Cu$_5$Sn in F$\bar{4}$3m, No. 216
functional: r2SCAN
formation energy: 0.09 eV atom⁻¹

Cs$_2$RbNpBr$_6$ in P2$_1$/c, No. 14
functional: r2SCAN+rVV10
formation energy: -2.01 eV atom⁻¹

VFe$_{14}$Ge in Cmmm, No. 65
functional: r2SCAN
formation energy: -0.05 eV atom⁻¹

HfNb(PO$_4$)$_3$ in R3c, No. 161
functional: r2SCAN
formation energy: -2.81 eV atom⁻¹

K$_2$FeGeTe$_4$ in I$\bar{4}$2m, No. 121
functional: r2SCAN+rVV10
formation energy: -0.58 eV atom⁻¹

CsCe(CO$_3$)$_2$ in C2/c, No. 15
functional: r2SCAN+U
formation energy: -2.39 eV atom⁻¹

Nb$_2$RuPtSn$_2$ in I$\bar{4}$2d, No. 122
functional: r2SCAN
formation energy: -0.53 eV atom⁻¹

Rb$_2$GeAs$_2$Se$_6$ in P$\bar{3}$, No. 147
functional: r2SCAN+rVV10
formation energy: -0.59 eV atom⁻¹

Nb$_4$AuC$_3$ in P6$_3$/mmc, No. 194
functional: r2SCAN
formation energy: -0.57 eV atom⁻¹

Rb2S2 in P-62m
functional: r2SCAN+rVV10
formation energy: -1.10 eV atom⁻¹

Y$_2$Pd$_3$Si$_5$ in Ibam, No. 72
functional: r2SCAN
formation energy: -0.83 eV atom⁻¹

TlNpI$_6$ in C2/m, No. 12
functional: r2SCAN+rVV10
formation energy: -0.79 eV atom⁻¹

Ca$_3$PaZr$_2$P$_6$ in C2/m, No. 12
functional: r2SCAN
formation energy: -1.49 eV atom⁻¹

WFeIr$_2$ in Pmmm, No. 47
functional: r2SCAN
formation energy: -0.23 eV atom⁻¹

Zr(Se$_2$O$_5$)(SeO$_4$) in Cc, No. 9
functional: r2SCAN
formation energy: -1.36 eV atom⁻¹

AuZn6Ga in P-1
functional: r2SCAN
formation energy: -0.03 eV atom⁻¹